Computed values

When a CuNi2(110) slab [C2/c, No. 15] (d_slab = 10.7 Å) is calculated with PBEsol, the average nearest-neighbour interatomic distance is 2.408 angstrom, the separation of the film's two opposite outermost atomic planes is 9.864 angstrom and the minimum interatomic distance is 2.374 angstrom.